Simulation summary

Task: estimate the r2SCAN+rVV10 result for the band of the Si-O stretch of O bonded to Ru and Si (mixed with the Si-O stretch of OH bonded to Si; one mode per cell) at the reacting site after the step O-Ru(C5H5)* + HCOOH → O-Ru(O2CH)* + CpH (earlier: RuCp2 binds at O-H and loses Cp as CpH) on α-cristobalite SiO2(101) surface with 4.9 single silanol groups per nm² (lateral cell size 1.6 nm²) (remark: the product may have lower forms).
Answer: average interatomic distance in the bonds that stretch 1.614 Å, bond-projected interatomic force constant in Cartesian coordinates 26.5 eV/Å² and relative contribution of the named vibration to the band 61 %